1. orthorhombic lithium ozonide(100) slab (space group Imm2), t_film = 4.1 Å: r2SCAN+rVV10 E_surf 0.53 J/m²
2. tetragonal SnHg3S4(100) slab (space group I-42m), t_film = 9.0 Å: optB88-vdW WF 4.03 eV
3. tetragonal MnFe3(100) slab (space group I4/mmm), t_film = 3.4 Å: DFT-PBEsol (remark: doubtful) DOS within ~0.2 eV of EF 1.087 states/eV per atom, highest spin moment of any atom 3.709 μB
4. MgMnCr4Se8 (space group I-4m2), Cd substituting for Cr, 1 in 8: SCAN+rVV10 total spin magnetic moment of the cell 30 μB, highest spin moment of any atom 4.317 μB